Simulation summary

Crystal & Method & Remark & Thermochemical threshold energy at 0 K [eV] \\
\hline
Nb–Cl bond scission on electron attachment to gas-phase NbCl giving Nb⁻ and neutral Cl & r2SCAN-D4//ωB97X-D3(BJ) & not checked against measurements; an atom's spin-orbit lowering may be too small & 4.04 \\
electron-attachment-induced cleavage of vapor-phase SnH2(AsH3) into neutral SnH(AsH3) and the atomic hydrogen anion & CCSD(T)//ωB97X-D3(BJ) & not checked against measurements & 1.96 \\
the gas-phase dissociative ionization e⁻ + SiCl2(OiPr) → SiCl(OiPr)⁺ + Cl + 2 e⁻ & r2SCAN-D4//ωB97X-D3(BJ) & not checked against measurements & 11.58 \\
gas-phase DEA channel TaCl(NH2) + e⁻ → TaCl⁻ + NH2 & ωB97M-V//ωB97X-D3(BJ) & not checked against measurements; a ground state's spin is unsure; spin-contaminated & 3.47 \\
gas-phase dissociative ionization e⁻ + RhMe → Rh⁺ + CH3 + 2 e⁻ & CCSD(T)//ωB97X-D3(BJ) & not checked against measurements; a ground state's spin is unsure; an atom's spin-orbit lowering may be too small & 9.80 \\
electron-attachment-induced cleavage of vapor-phase FeH2(CO)4 into neutral FeH(CO)4 and the atomic hydrogen anion & r2SCAN-D4//ωB97X-D3(BJ) & not checked against measurements & 2.08 \\
gas-phase ion-pair dissociation e⁻ + CBr2I → CBrI⁺ + Br⁻ + e⁻ & CCSD(T)//ωB97X-D3(BJ) & not checked against measurements & 7.51 \\
the gas-phase dissociative electron attachment e⁻ + GaH2 → GaH + H⁻ & B2GP-PLYP-D3(BJ)//ωB97X-D3(BJ) & not checked against measurements & 1.12 \\